tungsten(II) chloride (WCl2) in #64 was studied in r2SCAN, where its bulk modulus equals 8 GPa.
the Nb5Si3B(10-12) surface in #193 was studied in PBEsol, where its surface energy equals 2.6 J/m2.
Ba3Ag4Bi4 in #71 was studied in r2SCAN, where its bulk modulus equals 44 GPa.
WO2F2 in Pmc21 was studied in r²SCAN+rVV10, where its depth of the self-trapped hole's level equals 1.57 eV and its hole self-trapping energy equals 0.432 eV.
Within r²SCAN+rVV10, LiCdInSe3 in #4 is found to have a Debye mean of the sound speeds of 1.91 km/s, a highest sound speed in any direction of 3.77 km/s, a lowest sound speed in any direction of 1.56 km/s, an acoustic impedance of a polycrystal of 16.9 MRayl and a least lattice thermal conductivity at 300 K by Cahill's model of 0.41 W/(m K).
Mg2IrCu3 in #166 was studied in PBEsol, where its theoretical band gap equals 0.0 eV.
Within r²SCAN+rVV10, Ba15VP48 in #1 is found to have a shear modulus of 25 GPa and a Young's modulus of 64 GPa.
Within r2SCAN, the K8Ag8Bi7ScCl40(112) surface in #2 is found to have a surface energy of 0.1 J/m2.
VSe5 in #63 (compare: elements) was studied in LDA, where its volume in LDA equals 21.97 Å³ per atom, its formation energy in LDA equals -0.348 eV per atom and its largest moment on an atom in LDA equals 0.00 μB.
The (001) surface of Sn16Sb(BF4)7F28 in Cm was studied in r²SCAN+rVV10, where its surface energy equals 0.1 J/m2.
Li2Mn3F8 in #212 was studied in r²SCAN+U, where its shear modulus equals 19 GPa and its Young's modulus equals 50 GPa.
Within RPBE, the NiAs-type platinum monobismuthide(11-20) surface is found to have an adsorption energy of H by RPBE of -0.18 eV, an adsorption energy of OH by RPBE of 0.69 eV and an adsorption energy of H less that of OH by RPBE of -0.88 eV.
the Ce2FeRu3(01-12) surface in #166 was studied in r²SCAN+rVV10, where its surface energy equals 1.9 J/m2.
Within evGW0, lithium niobite (LiNbO2) is found to have a theoretical band gap of 2.5 eV.
The (301) surface of Fe8Ga in I4/mmm was studied in r2SCAN, where its work function equals 4.8 eV.
Within r2SCAN, Zr2NbGe2 in P4/mbm is found to have a shear modulus of 97 GPa and a Young's modulus of 240 GPa.
Within r²SCANh, Mg7Zn24SnO32 in P1 is found to have a formation energy of -1.9 eV/atom.
Rb2LiAsO4 in Cmc21 was studied in HSE06, where its theoretical least direct gap equals 5.71 eV.
Within r²SCAN+rVV10, UH2Br2 in #12 is found to have a volume of 18 Å³/atom.
The (10-14) surface of CeZnGe in P63/mmc was studied in RPBE (remark: on (10−14), next to Ce and Zn), where its energy of CO2's fragments side by side in RPBE equals -1.91 eV.
Within r²SCAN+rVV10, LiAgV2O4F4 in P2/c is found to have a magnetic moment of 0.0 μB/atom.
Within r2SCAN, BaPtSi2 in Pmmn is found to have a density of 7.15 g/cm³, an energy above competing phases of 22 meV/atom, a cohesive energy of 5.06 eV/atom and a states at Fermi level of 0.36 per eV per atom.
Within r²SCAN+U, Sr5Cr3O12F in #173 (remark: the magnetic order is undecided) is found to have a magnetic moment of 0.1 μB/atom.
ferrobustamite (Ca5FeSi6O18) was studied in HSE06, where its theoretical least direct gap equals 4.01 eV.